GAM run on Mg1 Se1 Te3 Zn3 (Pmm2) finished: calculated band gap = 1.13 eV
PBEsol run on Au2 Ca4 Ge1 (R3̄m), (0001) surface, 16.5 Å film finished: calculated band gap = 0.00 eV
HSE06 run on RuIrCu, (101) film, about 10 Å thick, with Ni for the outermost Cu finished: calculated band gap = 0.00 eV
HSE03 run on AuCu2InSn4 (P-3m1), (11-20) surface, 10.8 Å film finished: calculated band gap = 0.00 eV
MS0 run on Au1 Cu3 Li1 Zr1 (R3m) finished: calculated band gap = 0.00 eV
HSEsol run on B1 Ir6 Zr2 (Fm3̄m), (111) surface, 13.9 Å film finished: calculated band gap = 0.00 eV
HSE06 run on Al1 Fe3 Ge1 (R3̄m), (101̄1) surface, 4.2 Å film finished: calculated band gap = 0.00 eV
HSE06 run on O4 Pt1 Sn1 (I4₁md), (110) surface, 11.6 Å film finished: calculated band gap = 1.83 eV